compound & system & theory & remark & 0 K thermochemical limit for the reaction [eV] \\
\hline
gas-phase ion-pair formation e⁻ + BMe2(OiPr) → BMe(OiPr)⁺ + CH3⁻ + e⁻ & - & CCSD(T)//ωB97X-D3(BJ) & not checked against measurements & 9.75 \\
gas-phase dissociative electron attachment e⁻ + Zr(NCO)(OMe)3 → Zr(OMe)3 + NCO⁻ & - & r²SCAN-D4//ωB97X-D3(BJ) & not checked against measurements & 1.75 \\
gas-phase dissociative ionization e⁻ + TiH(NHMe)3 → TiH(NHMe)2⁺ + NHMe + 2 e⁻ & - & PBE0-D3(BJ)//ωB97X-D3(BJ) & not checked against measurements & 9.99 \\
gas-phase dissociative electron attachment e⁻ + IrCp → Ir + Cp⁻ & - & PBE0-D3(BJ)//ωB97X-D3(BJ) & not checked against measurements; includes a large, rough spin-orbit shift & 1.18 \\
the gas-phase dissociative electron attachment e⁻ + Sn(CF3) → Sn + CF3⁻ & - & B2GP-PLYP-D3(BJ)//ωB97X-D3(BJ) & not checked against measurements; an atom's spin-orbit lowering may be too small & 0.61 \\
gas-phase ion-pair formation e⁻ + Ti(NH2)3(NMe2) → Ti(NH2)3⁺ + NMe2⁻ + e⁻ & - & ωB97M-V//ωB97X-D3(BJ) & not checked against measurements & 9.07 \\
gas-phase dissociative electron attachment e⁻ + PtMe → Pt⁻ + CH3 & - & CCSD(T)//ωB97X-D3(BJ) & not checked against measurements & 0.85 \\
gas-phase dissociative electron attachment e⁻ + HNsBu2 → CH3CH2CH(CH3)NH⁻ + CH3CHCH2CH3 & parent molecule: di-sec-butylamine & B2GP-PLYP-D3(BJ)//ωB97X-D3(BJ) & not checked against measurements & 2.60 \\